Relaxed structures from a DFT study of CC(O)O adsorbed on Pt(111)

They can include metastable forms and reference structures, such as a clean host or a free molecule. Learned potentials proposed many of the starting structures, and made any amorphous part.

A slab (C2O2Pt76), relaxed in rev-vdW-DF2 with the first 38 atoms held:
80
Lattice="12.1874 0 0 -6.0937 10.5546 0 0 0 22.5" pbc="T T F"
Pt 0 0 6
Pt 4.811 0.555 6
Pt 9.622 1.111 6
Pt 2.245 1.667 6
Pt 7.056 2.222 6
Pt -0.321 2.777 6
Pt 4.49 3.333 6
Pt 9.301 3.889 6
Pt 1.924 4.444 6
Pt 6.735 5 6
Pt -0.641 5.555 6
Pt 4.169 6.111 6
Pt -3.207 6.666 6
Pt 1.604 7.222 6
Pt 6.414 7.777 6
Pt -0.962 8.333 6
Pt 3.849 8.888 6
Pt -3.528 9.444 6
Pt 1.283 9.999 6
Pt 3.207 0.37 8.283
Pt 8.018 0.926 8.283
Pt 0.641 1.481 8.283
Pt 5.452 2.037 8.283
Pt 10.263 2.592 8.283
Pt 2.886 3.148 8.283
Pt 7.697 3.703 8.283
Pt 0.321 4.259 8.283
Pt 5.132 4.814 8.283
Pt -2.245 5.37 8.283
Pt 2.566 5.925 8.283
Pt 7.377 6.481 8.283
Pt 0 7.036 8.283
Pt 4.811 7.592 8.283
Pt -2.566 8.147 8.283
Pt 2.245 8.703 8.283
Pt -5.132 9.258 8.283
Pt -0.321 9.814 8.283
Pt 4.49 10.369 8.283
Pt 1.618 0.175 10.536
Pt 6.429 0.746 10.535
Pt 11.239 1.293 10.533
Pt 3.858 1.851 10.532
Pt 1.291 2.963 10.535
Pt 6.113 3.519 10.537
Pt 3.539 4.632 10.53
Pt 5.793 6.293 10.538
Pt 3.218 7.402 10.526
Pt 0.65 8.515 10.536
Pt 5.474 9.065 10.53
Pt -1.915 9.622 10.533
Pt 2.9 10.19 10.533
Pt 8.686 2.425 10.557
Pt -1.274 4.086 10.6
Pt 8.362 5.183 10.57
Pt 0.945 5.736 10.589
Pt -1.592 6.834 10.601
Pt -4.141 7.941 10.557
Pt 4.831 0.569 12.829
Pt 9.654 1.099 12.834
Pt 2.284 1.666 12.832
Pt 7.068 2.211 12.832
Pt -0.259 2.729 12.819
Pt 4.525 3.321 12.826
Pt 2.016 4.421 12.828
Pt 6.707 5.001 12.829
Pt 4.198 6.126 12.833
Pt 1.688 7.269 12.826
Pt 6.417 7.801 12.838
Pt -0.915 8.395 12.818
Pt 3.889 8.903 12.822
Pt -3.503 9.469 12.839
Pt 1.322 10.015 12.83
Pt -6.061 10.55 12.834
Pt 9.278 3.8 12.938
Pt -3.256 6.753 12.937
Pt -0.458 5.579 13.008
C -2.318 5.367 13.956
O -0.43 5.586 15.129
C -1.729 5.438 15.353
O -2.296 5.376 16.415

A slab (C2O2Pt76), relaxed in rev-vdW-DF2 with the first 38 atoms held:
80
Lattice="12.1874 0 0 -6.0937 10.5546 0 0 0 22.5" pbc="T T F"
Pt 0 0 6
Pt 4.811 0.555 6
Pt 9.622 1.111 6
Pt 2.245 1.667 6
Pt 7.056 2.222 6
Pt -0.321 2.777 6
Pt 4.49 3.333 6
Pt 9.301 3.889 6
Pt 1.924 4.444 6
Pt 6.735 5 6
Pt -0.641 5.555 6
Pt 4.169 6.111 6
Pt -3.207 6.666 6
Pt 1.604 7.222 6
Pt 6.414 7.777 6
Pt -0.962 8.333 6
Pt 3.849 8.888 6
Pt -3.528 9.444 6
Pt 1.283 9.999 6
Pt 3.207 0.37 8.283
Pt 8.018 0.926 8.283
Pt 0.641 1.481 8.283
Pt 5.452 2.037 8.283
Pt 10.263 2.592 8.283
Pt 2.886 3.148 8.283
Pt 7.697 3.703 8.283
Pt 0.321 4.259 8.283
Pt 5.132 4.814 8.283
Pt -2.245 5.37 8.283
Pt 2.566 5.925 8.283
Pt 7.377 6.481 8.283
Pt 0 7.036 8.283
Pt 4.811 7.592 8.283
Pt -2.566 8.147 8.283
Pt 2.245 8.703 8.283
Pt -5.132 9.258 8.283
Pt -0.321 9.814 8.283
Pt 4.49 10.369 8.283
Pt 1.596 0.176 10.541
Pt 6.411 0.744 10.538
Pt 11.22 1.285 10.537
Pt 3.846 1.85 10.528
Pt 8.653 2.406 10.539
Pt 1.281 2.955 10.531
Pt -1.29 4.069 10.536
Pt 0.959 5.736 10.538
Pt -1.608 6.848 10.531
Pt 0.64 8.516 10.529
Pt -1.931 9.626 10.535
Pt 2.881 10.179 10.526
Pt 6.095 3.53 10.559
Pt 3.532 4.641 10.578
Pt 8.327 5.182 10.556
Pt 5.762 6.291 10.596
Pt 3.214 7.387 10.58
Pt -4.182 7.954 10.555
Pt 5.453 9.056 10.557
Pt -0.008 0.025 12.841
Pt 4.818 0.548 12.831
Pt 9.613 1.123 12.833
Pt 2.233 1.664 12.828
Pt 7.058 2.2 12.843
Pt -0.335 2.775 12.827
Pt 4.474 3.272 12.819
Pt 9.322 3.875 12.844
Pt 1.872 4.415 12.825
Pt -0.649 5.549 12.834
Pt -3.157 6.672 12.826
Pt 1.544 7.244 12.828
Pt -0.974 8.35 12.83
Pt 3.814 8.95 12.819
Pt -3.51 9.463 12.838
Pt 1.27 9.998 12.835
Pt 6.791 4.932 12.932
Pt 6.451 7.864 12.931
Pt 4.047 6.098 12.99
C 5.888 6.314 13.979
O 3.982 6.085 15.127
C 5.273 6.239 15.371
O 5.832 6.303 16.437

A slab (C2O2Pt76), relaxed in rev-vdW-DF2 with the first 38 atoms held:
80
Lattice="12.1874 0 0 -6.0937 10.5546 0 0 0 22.5" pbc="T T F"
Pt 0 0 6
Pt 4.811 0.555 6
Pt 9.622 1.111 6
Pt 2.245 1.667 6
Pt 7.056 2.222 6
Pt -0.321 2.777 6
Pt 4.49 3.333 6
Pt 9.301 3.889 6
Pt 1.924 4.444 6
Pt 6.735 5 6
Pt -0.641 5.555 6
Pt 4.169 6.111 6
Pt -3.207 6.666 6
Pt 1.604 7.222 6
Pt 6.414 7.777 6
Pt -0.962 8.333 6
Pt 3.849 8.888 6
Pt -3.528 9.444 6
Pt 1.283 9.999 6
Pt 3.207 0.37 8.283
Pt 8.018 0.926 8.283
Pt 0.641 1.481 8.283
Pt 5.452 2.037 8.283
Pt 10.263 2.592 8.283
Pt 2.886 3.148 8.283
Pt 7.697 3.703 8.283
Pt 0.321 4.259 8.283
Pt 5.132 4.814 8.283
Pt -2.245 5.37 8.283
Pt 2.566 5.925 8.283
Pt 7.377 6.481 8.283
Pt 0 7.036 8.283
Pt 4.811 7.592 8.283
Pt -2.566 8.147 8.283
Pt 2.245 8.703 8.283
Pt -5.132 9.258 8.283
Pt -0.321 9.814 8.283
Pt 4.49 10.369 8.283
Pt 6.406 0.757 10.544
Pt 11.229 1.284 10.529
Pt 3.861 1.863 10.547
Pt 8.658 2.402 10.536
Pt 1.288 2.942 10.535
Pt -1.281 4.062 10.537
Pt 3.533 4.621 10.539
Pt 0.967 5.729 10.534
Pt -1.597 6.838 10.532
Pt 3.207 7.401 10.537
Pt 0.633 8.521 10.523
Pt 5.444 9.062 10.53
Pt 2.878 10.183 10.531
Pt 1.623 0.147 10.597
Pt 6.114 3.557 10.598
Pt 8.329 5.17 10.564
Pt 5.779 6.274 10.561
Pt -4.171 7.944 10.554
Pt -1.955 9.625 10.596
Pt 12.148 0.017 12.822
Pt 4.816 0.574 12.834
Pt 9.602 1.105 12.835
Pt 2.252 1.667 12.832
Pt 7.064 2.258 12.848
Pt -0.298 2.756 12.835
Pt 9.348 3.821 12.836
Pt 1.943 4.42 12.832
Pt -0.583 5.51 12.837
Pt 4.102 6.1 12.832
Pt -3.068 6.59 12.826
Pt 1.595 7.221 12.831
Pt 6.272 7.827 12.828
Pt -0.923 8.322 12.819
Pt 3.784 8.912 12.835
Pt 1.259 10.006 12.826
Pt 4.522 3.355 12.856
Pt -3.55 9.386 12.979
Pt 6.757 5.045 13.117
C 7.497 6.747 13.956
O -3.824 8.74 14.96
C -4.348 7.545 15.219
O 7.646 7.116 16.336
